* Ti3Al(10-10)/δ-NbN(100) stack: r2SCAN+rVV10 work of separation 3.11 J/m², shortest distance across 2.01 Å, contact potential 0.483 eV
* MgBr2(0001) covered by SrGa2Te4(010): r2SCAN+rVV10 with HSE06 band edges valence offset (film less substrate) 4.18 eV, conduction offset (film less substrate) -0.436 eV